With DFT (r2SCAN), we obtain for the (311) surface plane of Ni4CoHf (F-43m) a surface energy of 2.44 J m⁻².

Calculations on the (110) surface plane of Pd12Co4S7 (I-43m) with DFT (r2SCAN) yield a surface energy of 1.12 J m⁻².

With r2SCAN+rVV10, we obtain for the (213) surface of AuRe3Se4 (P-1) a surface energy of 0.57 J m⁻².

With DFT (r2SCAN), we obtain for the (001) surface plane of Mn3Cr2H5 (I4/mmm) a surface energy of 1.45 J m⁻².

Calculations on the (210) surface plane of NiSr2O4 (Fd-3m) with DFT (r2SCAN) (remark: perhaps lowered by a distortion) yield a surface energy of 0.19 J m⁻².

With DFT (r2SCAN), we obtain for the (133) surface plane of CuY3Te5 (Cm) a surface energy of 0.42 J m⁻².

With DFT (r2SCAN), we obtain for the (100) surface of Co3Ni4Pt (P4/mmm) a surface energy of 2.32 J m⁻².

Calculations on the (100) surface plane of CdSrCs2I6 (P2_1/c) with r2SCAN+rVV10 yield a surface energy of 0.20 J m⁻².

With r2SCAN+U+rVV10, we obtain for the (112) surface plane of MnCs4Cl6 (P4/mnc) a surface energy of 0.29 J m⁻².

With DFT (r2SCAN), we obtain for the (311) surface plane of yttrium monoarsenide (YAs) (F-43m) (remark: perhaps lowered by a distortion) a surface energy of 1.09 J m⁻².

Calculations on the (114) surface plane of NbZr2YO8 (I-42m) with DFT (r2SCAN) yield a surface energy of 1.25 J m⁻².

With DFT (r2SCAN), we obtain for the (111) surface of Mn4Ge (C2/m) a surface energy of 1.15 J m⁻².

With DFT (r2SCAN), we obtain for the (11-21) surface plane of GaLi5S4 (P3_121) a surface energy of 0.43 J m⁻².

With r2SCAN+rVV10, we obtain for the (0001) surface plane of 1T-nickel ditelluride (spin polarization neglected) a surface energy of 0.32 J m⁻².

Calculations on the (010) surface of CeFe2BeB5 (Imm2) with DFT (r2SCAN) yield a surface energy of 2.53 J m⁻².

Calculations on the (100) surface plane of Tc4TaZr3C4 (Pma2) with DFT (r2SCAN) yield a surface energy of 1.86 J m⁻².

Calculations on the (0001) surface plane of MgLi5SbTe2 (P3m1) with r2SCAN+rVV10 yield a surface energy of 0.34 J m⁻².

Calculations on the (212) surface plane of Pb3SrOSe3 (P4/mmm) with r2SCAN+rVV10 (remark: perhaps lowered by a distortion) yield a surface energy of 0.16 J m⁻².

With r2SCAN+U, we obtain for the (100) surface plane of Mn2PbF6 (Pmn2_1) a surface energy of 0.37 J m⁻².

Calculations on the (110) surface plane of BeCdSe2 (Pna2_1) with DFT (r2SCAN) yield a surface energy of 0.37 J m⁻².

Calculations on the (0001) surface plane of arsenic (As) (R-3m) with r2SCAN+rVV10 yield a surface energy of 0.18 J m⁻².

Calculations on the (061) surface of LaCoSi2 (Cmcm) with DFT (r2SCAN) yield a surface energy of 1.39 J m⁻².

Calculations on the (100) surface of Ni2Pd7Sb (P4/nmm) with DFT (r2SCAN) yield a surface energy of 1.52 J m⁻².

Calculations on the (100) surface plane of Ni24Mn3Si5 (Pm-3m) with DFT (r2SCAN) yield a surface energy of 2.37 J m⁻².

Calculations on the (20-21) surface plane of In2Tl4Se5 (P31m) with r2SCAN+rVV10 yield a surface energy of 0.41 J m⁻².

With DFT (r2SCAN), we obtain for the (331) surface plane of L21 AlMnCo2 a surface energy of 2.55 J m⁻².

With DFT (r2SCAN), we obtain for the (102) surface plane of ReCa2O4 (Pbca) a surface energy of 1.42 J m⁻².

With DFT (r2SCAN), we obtain for the (211) surface of Y4MgIrSi2 (I4/mcm) a surface energy of 1.09 J m⁻².

With DFT-PBEsol, we obtain for the (001) surface plane of Mn2Ti4Sc (I4/mmm) a surface energy of 1.66 J m⁻².

With DFT (r2SCAN), we obtain for the (10-14) surface plane of monocalcium ferrite (CaFe2O4) (R-3m) a surface energy of 1.00 J m⁻².

Calculations on the (10-11) surface of Ni4AlAs3 (P-6m2) (no spin) with DFT (r2SCAN) yield a surface energy of 1.07 J m⁻².

With DFT (r2SCAN), we obtain for the (110) surface plane of cassiterite (tin(IV) oxide) a surface energy of 1.35 J m⁻².